We ran MACE-MPA-0 (machine-learned potential) on Mg3HfCo8 in P3m1 and found that its shear modulus (Hill average) is 58.82 GPa, its Young's modulus (Hill average) is 154.4 GPa, its elastic constant C11 is 223.3 GPa, its elastic constant C12 is 103.3 GPa, its elastic constant C13 is 90.88 GPa and its elastic constant C33 is 220.8 GPa.
We ran r2SCAN+D3(BJ) on CH4P2Te in P2_12_12 (at 0.5 GPa) and found that its calculated band gap is 0.33 eV.
When Pb2GeI6 in R-3m is calculated with rev-vdW-DF2, the formation energy is -0.90 eV/atom.
When hexagonal La2O3 in P-3m1 (+1.5% shear strain between [1-100] and [0001]) is calculated with TASK (remark: doubtful), the hole mass (harmonic mean over directions) is 2.009 m_e.